V5Ge3 in P63/mcm, (10-11) surface, ending in half a plane of V over Ge, V, VGe, V, Ge, 2 V and Ge by DFT (r2SCAN) -> work function 4.19 eV
wurtzite InN in P63mc, In migration by the vacancy mechanism, charge: 3, path: the easiest that leads in all three directions by r²SCAN on a learned potential's paths -> migration barrier in all three directions 1.63 eV
YSc2Te4(20-1) in C2/m, Te-terminated, with Sc beneath by r²SCAN+rVV10 -> work function 4.01 eV
AgCd2AlSe4(101) in I-42m, terminated by half a layer of Ag, with Se beneath, from the bulk band edges by r²SCAN+rVV10 -> ionization potential 5.93 eV
bixbyite indium sesquioxide, defect pair of a hafnium-for-indium substitution and a zirconium-for-indium substitution by DFT (r2SCAN) -> lowest energy found relative to the nearest pair (charge +2, 5.08 Å apart) 0.00 eV, lowest energy found relative to the nearest pair (charge +2, 5.13 Å apart) -0.01 eV
Y2MnO4(AsO4) in I-4m2, (310) surface plane, O-terminated, with O, O, YMn and O beneath, from the bulk band edges by hybrid DFT (HSE06) -> ionization potential 8.13 eV
ZrPtGe in Pnma, dilute Mo dopant by DFT (r2SCAN) (remark: it replaces Pt; with a chemical potential of -1.44 eV for the replaced atom) -> heat of solution from its element 0.63 eV
Zr2GaTe in Cmcm by r²SCAN+rVV10 -> exfoliation energy 31.6 meV/Å², exfoliation energy 58 meV/atom, layer states at Fermi level 0.31 per eV per atom, layer work function 3.94 eV, layer thickness between outermost nuclei 9.36 Å
Tl2Fe3S4(110) in Ibam, Fe-terminated, with 2 S, Tl and Fe beneath by DFT (r2SCAN) -> work function 4.69 eV
zircon-type hafnium orthosilicate, titanium-for-silicon substitution by r²SCAN with HSE06 band edges (remark: further charges may be stable) -> emission width at 300 K (hole capture at charge -1) 0.72 eV
Ta4CoP in P4/mcc, (100) surface, ending in half a plane of P over Ta by DFT (r2SCAN) -> outer atoms move out from slab middle (P) -0.16 Å
Cu3In2GaSe6 in C2, nitrogen-for-selenium substitution, Wyckoff 4c, x = 0.23, y = 0.13, z = -0.0, in the chemical potential limit that most favors the defect by r²SCAN with HSE06 band edges -> formation energy with Fermi level in mid gap 2.43 eV
anatase titania, fluorine in an interstitial position by r²SCAN with HSE06 band edges -> transition level above valence band (+3/+2) 0.23 eV, transition level below conduction band (+3/+2) 3.41 eV, transition level above valence band (+2/+1) 0.73 eV, transition level below conduction band (+2/+1) 2.91 eV, transition level above valence band (+1/-1) 2.19 eV, transition level below conduction band (+1/-1) 1.45 eV
ZnInAlO4 in Cmcm, nitrogen-for-oxygen substitution, Wyckoff site 8g, x = 0.24, y = 0.51, z = 0.25 by r²SCAN with HSE06 band edges -> zero phonon line (electron capture at charge 0) 1.87 eV, relaxation energy (electron capture at charge 0) 0.98 eV, mean phonon energy (electron capture at charge 0) 58 meV, lower bound on the Huang Rhys factor (electron capture at charge 0) 16.9, classical barrier to nonradiative capture (electron capture at charge 0) 0.20 eV, emission peak if radiative (electron capture at charge 0) 0.88 eV
rock-salt LaP in Fm-3m, interstitial Li by hybrid DFT (HSE06) -> transition level above valence band (+1/0) 0.13 eV, transition level below conduction band (+1/0) 0.00 eV
Ga2GeO5 in Pnnm, neutral oxygen monovacancy, 4g site at (0.1, 0.6, 0), under O-rich conditions by DFT (r2SCAN) -> unrelaxed formation energy 4.79 eV, change of net moment 0.0 μB